PBEsol ΔSCF on r2SCAN+rVV10 geometries run on bare (110) face of RuAl, surface Ru atom (bonded to H, 6 Al and 4 Ru; 0.1 Å above the adsorbate-free surface's top heavy atom) beside intact adsorbed Pt(MeCp)Me3, coverage = 1.00/nm2 (remark: its lab check passed, but had no case like this; partly dissociated, with a bond stretched by over 18%; its calibration, in a metal, may not carry over; at best metastable, as a reacted form is lower) finished: core-level Ru 3d5/2 binding energy (from the Fermi level, calibrated to one measured line) = 278.56 eV
PBEsol ΔSCF on r2SCAN+rVV10 geometries run on bare Ru(0001) slab, surface Ru atom (bonded to 9 Ru, and to Cl of the adsorbate; level with the adsorbate-free surface's top heavy atom; one of 11 alike) beside reacted SnCl4 (split into Sn (on Ru) and 4 × Cl (on Ru)), coverage = 0.99/nm2 (remark: its lab check passed, but had no case like this; other products may be lower) finished: core-level Ru 3d5/2 binding energy (from the Fermi level, calibrated to one measured line) = 279.78 eV, core-level Ru 3d5/2 binding-energy shift (relative to the substrate's own line) = -0.21 eV
PBEsol ΔSCF on r2SCAN+rVV10 geometries run on bare Mo(110) slab, Ru atom (in C8H10O2Ru; bonded to 6 C, and to 2 Mo of the surface) of reacted tricarbonyl(2,3-dimethylbutadiene)ruthenium (split into C8H10O2Ru (on Mo) and CO (on Mo)), coverage = 0.89/nm2 (remark: its lab check passed, but had no case like this; its calibration, in a metal, may not carry over; other products may be lower; less sure for a transition metal in a compound) finished: core-level Ru 3d5/2 binding energy (from the Fermi level, calibrated to one measured line) = 280.32 eV
HSE06 ΔSCF on r2SCAN+rVV10 geometries run on amorphous InGaZnO4 with 6.9 OH groups/nm², Ru atom (in a molecule with no bond to the surface; bonded to 10 C) of intact adsorbed Ru(EtCp)2, coverage = 0.86/nm2 (remark: its lab check passed, but had no case like this; one small patch, and a learned potential made the glass; the surface is metastable, as it has a lower form; its calibration, in a metal, may not carry over; less sure for a transition metal in a compound) finished: core-level Ru 3d5/2 binding energy (from the vacuum level of the adsorbate-free surface, calibrated to one measured line) = 285.21 eV